Calculated properties

Task: estimate the SOGGA11 result for monoclinic LaTl2BiSe4 (#10).
Answer: bulk modulus 22 GPa

Q: What does hybrid DFT (HSE06) give for a (110) slab of tetragonal ordered Ga0.4Al0.6N (#139) (film thickness 8.2 Å)?
A: The surface energy is 1.25 J/m².

Task: estimate the hybrid DFT (HSE06) result for a (110)-oriented film of Ir5CoAl4 (ca. 8 Å thick, outermost cobalt exchanged for rhodium) (remark: doubtful: the cells may be in different spin or electronic states, so their differences needn't come from the stated change).
Answer: spin polarisation near the Fermi level 16.76 %

Task: estimate the PBEsol+DMFT result for orthorhombic LaIr3Rh2 (#65).
Answer: largest lasting moment of a d shell in the paramagnet 0.129 μB, largest instantaneous moment of a d shell 1.258 μB and mass enhancement of the quasiparticles 1.085

Task: estimate the MS-B86bl result for a freestanding sheet of SnPtO4.
Answer: electron affinity 4.76 eV

Q: What does AM05 give for AlIn2GaTeSeS2 (Pm)?
A: The volume is 25.0 Å³ per atom.

Task: estimate the vdW-DF2 result for a (100) slab of tetragonal ordered CdS0.2Se0.8 (#82) (film thickness 14.3 Å) (remark: doubtful: it includes the strain energy of another functional's geometry).
Answer: surface energy 0.65 J/m²

Task: estimate the DFT (r2SCAN) result for a neutral missing Pd atom (site 1 of 3) in tetragonal Sr2Pd4AuGa3 (#115) (30-atom supercell, elemental reference states).
Answer: formation energy 1.49 eV